DFT results

scalar-relativistic LDA gives an isolated Si⁰–Pd⁰ atom pair (lowest electronic state found, relative to the separate atoms) (remark: not checked against measurements) a potential energy of interaction with the atoms 0.5 Å apart of 1195.5 eV, a potential energy of interaction with the atoms 0.6 Å apart of 680.5 eV, a potential energy of interaction with the atoms 0.7 Å apart of 412.7 eV, a potential energy of interaction with the atoms 0.8 Å apart of 257.7 eV, a potential energy of interaction with the atoms 0.9 Å apart of 158.8 eV and a potential energy of interaction with the atoms 1 Å apart of 95.62 eV.
r2SCAN+rVV10//rev-vdW-DF2 predicts that AlH₃ adsorbed on the Mo(110) surface (remark: the same calculation in rev-vdW-DF2 missed its lab check on binding energies; some starts fell apart, so it may be short-lived) has a ΔG of adsorption at 200 °C and a pressure of 10 Pa, harmonic adsorbate model of -2.34 eV, a ΔG of adsorption at 300 °C and a pressure of 10 Pa, harmonic adsorbate model of -2.10 eV and a ΔG of adsorption at 400 °C and a pressure of 10 Pa, harmonic adsorbate model of -1.86 eV.
r2SCAN-D4//ωB97X-D3(BJ) predicts that gas-phase silyl group transfer between SiH₂Cl₂ and Si₂Cl₆ producing SiHCl₂SiCl₃ and SiHCl₃ (remark: not checked against measurements) has a ΔH_rxn at 298 K of 1.1 kJ/mol.
DFT (r2SCAN) predicts that an interstitial nitrogen atom (Nᵢ) in magnesium oxide (MgO) (charge -1) has a nearest-neighbor N–O distance of 1.46 Å, a distance between N and its 2 nearest Mg neighbours of 1.90 Å and an interatomic distance r(N–Mg) to the 3rd through 4th closest Mg atoms of 2.05 Å.
LAK on r2SCAN geometries predicts that an O atom (bonded to 2 In and 2 Zn; 3.47 Å from the defect) at an O vacancy (charge +2; the missing O was bonded to 1 In, 1 Ga and 1 Zn; nearest metals Ga at 2.1 Å, In at 2.5 Å, Zn at 2.5 Å, In at 3.3 Å and Ga at 3.4 Å) in amorphous InGaZnO₄ with a low mass density of 4.75 g cm⁻³ (remark: such values missed their lab check; a learned potential made the glass) has a NQCC C_Q for ¹⁷O of 2.14 MHz.
r2SCAN+rVV10 gives a neutral C atom on As's site in clean GaAs(001) beta2(2x4) (2.55 nm² cell) (remark: this method missed its lab check; a carrier lies partly on the slab's underside; may include the trapping of the dopant's carrier) a segregation energy from the seventh atomic layer to the top atomic layer (negative if favourable) of 0.32 eV, a segregation energy from the seventh atomic layer to the third atomic layer (a fourfold site) (negative if favourable) of -0.39 eV, a segregation energy from the seventh atomic layer to the third atomic layer (a threefold site next to one anion) (negative if favourable) of 0.34 eV and a segregation energy from the seventh atomic layer to the fifth atomic layer (negative if favourable) of -0.02 eV.
r2SCAN+rVV10 predicts that Bi adatom on free-standing 1H-MoSe₂ monolayer with a Mo monovacancy (remark: not checked against measurements; a trap on the path costs more to leave; assumes that the spin changes freely; leaving the opening costs more) has a barrier to cross the sheet from its landing position of 1.29 eV.
scalar-relativistic r2SCAN predicts that an isolated As⁰–Br⁰ atom pair (lowest electronic state found, spin-unrestricted) has a net number of unpaired electrons at 0.6 Å of 4, a net number of unpaired electrons at 0.7 Å of 2, a net number of unpaired electrons at 0.8 Å of 2, a net number of unpaired electrons at 0.9 Å of 2, a net number of unpaired electrons at 1 Å of 2 and a net number of unpaired electrons at 1.1 Å of 2.
rev-vdW-DF2//r2SCAN+rVV10 gives O2 adsorbed on dried amorphous SiO2, with strained, exposed Si and 1.4 free OH per nm² (coverage 0.69 per nm², intact) (remark: the same calculation in r2SCAN+rVV10 missed its lab check; one small patch, and a learned potential made the glass; the surface is metastable, as it has a lower form) an electronic adsorption energy ΔE_ads, exothermic negative of -0.16 eV.
ωB97M-V//ωB97X-D3(BJ) predicts that the gas-phase dissociative ionization e⁻ + SnCl2(OMe2) → SnCl(OMe2) + Cl⁺ + 2 e⁻ (remark: not checked against measurements) has a thermodynamic threshold (T = 0 K) of 17.12 eV.
transition-state theory on r2SCAN+rVV10 predicts that the reaction Si-O + CH3OH → Si-OCH3 + H-O of one molecule with one Si-O bond in carbon-doped oxide (SiCOH) with two CH3 for every three Si (amorphous Si₂₇C₁₈O₄₅H₅₄ model) (at one 1.63 Å bond picked for a low transition state, with the attacked Si bonded to 4 O, and the leaving O to 2 Si at an angle of 134° to the bond) (remark: not checked against measurements; the glass is a bond-switching model; may be several orders of magnitude too high; no tunnelling or back reaction) has a log10 rate coefficient (s⁻¹, molecule already at the bond, 25 °C) of -9.5 and a log10(r/s⁻¹) for the per-bond rate r at 25 °C and an equilibrium gas pressure of 1 bar of -9.7.
DFT (r2SCAN) gives t-Hf₀.₅Zr₀.₅O₂:Y (P42/nmc) with 6.25% Y on the cation sublattice and 1.56% charge-compensating V_O on the O sublattice (clamped to the polar phase's (001) plane at -3% biaxial strain, in its own lowest orientation, one quasi-random Hf15Zr15Y2O63 cell) (remark: not checked against measurements) an average high-frequency dielectric constant ε_∞ of 4.85.
r2SCAN+rVV10 gives initially bare NiAl(110), after adsorbing 13.0 N per nm² (0.92 nm² cell) (remark: a rebuilt layer, which a real surface needn't reach; from a provisional projection) a bond-averaged N-Al ICOHP for added N atoms with Al coordination number 3 of -6.67 eV and a mean ICOBI per N–Al bond, added N with 3 Al neighbours of 0.80.
HSE06 ΔSCF gives an O atom (bonded to 2 Hf at 2.03 to 2.34 Å and 1 Zr at 2.19 Å; 2.9 Å into the orthorhombic Hf0.5Zr0.5O2 from the interface) in a stack of orthorhombic Hf0.5Zr0.5O2(100) on amorphous SiO2 (remark: atoms' shifts narrowly missed their lab check; one small model of the interface; the alloy is an ordered stand-in) an O 1s binding energy minus its mean value inside the orthorhombic Hf₀.₅Zr₀.₅O₂ of -0.41 eV.
transition-state theory on optB88-vdW//r2SCAN+rVV10 predicts that dichlorobis(cyclopentadienyl)hafnium adsorbed on a full inhibitor layer of acetic acid (bound by AcOH + NH2* → C2H3O2* + NH3; 4.3 per nm²) on amorphous Si3N4 with 4.3 NH2 and 4.3 NH per nm² (1.16 nm² cell, gas at 10 Pa) (remark: not checked against measurements; one patch of a glass that a learned potential made; the slab has a lower form; with estimated vibrations) has a common logarithm of the fraction of sites occupied by the intact molecule at equilibrium at 250 °C, disregarding reactions of -3.9.
BEEF-vdW on rescaled rev-vdW-DF2 geometries predicts that a substitutional Ag impurity at a lattice site 3.7 Å beneath the (100) surface of Rh (remark: the same calculation in rev-vdW-DF2 missed its lab check on pure metals) has a substitutional formation energy E_form (Ag supplied by solid silver, Rh removed to solid rhodium) of 1.09 eV.
TASK predicts that a regular Si-Si bond site with oxygen added near the interface between SiO₂ and a (001)-oriented Si substrate (model 3) (1.6 Å into the Si from interface 1) (remark: one site in one model; one charge is only metastable; the same calculation in HSE06 missed its lab check) has a (+1/0) charge transition level above the Si VBM of -1.82 eV.
PBE0-D3(BJ) on r2SCAN+rVV10 geometries predicts that one Kr atom in a-SiCN:H (21 at.% H, Si₄₆N₃₂C₂₆H₂₈) (at one cell's lowest site, centred 2.22 Å from the nearest atom of the undisturbed glass, closest contact Kr to H 2.28 Å) (remark: not checked against measurements; the glass is a bond-switching model) has a solution energy (relative to the free gas, negative if bound) of 0.26 eV.
detailed balance with unit sticking on r2SCAN+rVV10//rev-vdW-DF2 predicts that CH₃CH(CH₃)NC(CH₃)NC(CH₃)CH₃ adsorbed on the Cu(111) surface (remark: the same calculation in rev-vdW-DF2 missed its lab check on binding energies) has a log10(k_d/s⁻¹) for desorption at 200 °C of 3.9, a log10(k_d/s⁻¹) for desorption at 300 °C of 6.7 and a log10(k_d/s⁻¹) for desorption at 400 °C of 8.6.
r2SCAN-D4//ωB97X-D3(BJ) predicts that the gas-phase formation of SiBr₃I and HBr from SiBr₄ and HI by protonolysis has a ΔH_rxn at 298 K of 11.7 kJ/mol.
DFT (r2SCAN) predicts that F on C's site in C in Fd-3m (remark: the spin is unsure) has a no. of unpaired e⁻ (charge 0) of 1, a no. of unpaired e⁻ (charge -1) of 2, a local magnetic moment on the F atom in charge state 0, within its PAW sphere of 0.06 Bohr magnetons and a local magnetic moment on the F atom in charge state -1, within its PAW sphere of 0.12 Bohr magnetons.
r2SCAN+rVV10 gives the reaction O-HfCl3* + H2O → O-HfCl2(OH)* + HCl (co-reactant's ligand exchange; following O-H* + HfCl4 → O-HfCl3* + HCl; the grafted Hf is bonded to two O and one OH of the surface) on hydroxylated monoclinic ZrO₂(001) with 7.5 bridging OH/nm² (1.07 nm² cell) (remark: not checked against measurements; other bonds change too) a ΔE_rxn from the separated reactants to the separated products of -0.04 eV, an E_rxn with the gaseous product still adsorbed, relative to the separated reactants of -0.64 eV and an E_des (product) of 0.60 eV.
rev-vdW-DF2 predicts that surface-bound Mo(OH)Cl₄ on silicon-terminated Mo₅Si₃(110) has a net charge of the adsorbed species by Bader analysis of -1.79 e, a work-function difference between the surface with and without the adsorbate, one adsorbate per 1.01 nm² of 0.33 eV and a highest unscaled harmonic adsorbate frequency ω_max of 3505 cm-1.
HSE06 on r2SCAN geometries gives an O atom (bonded to 3 In and 1 Ga at 1.97 to 2.26 Å) in amorphous In-Ga oxide (In:Ga = 1:1) (defect-free, quenched sample 4) (remark: such values missed their lab check; a learned potential made the glass) a NQCC C_Q for ¹⁷O of 2.47 MHz.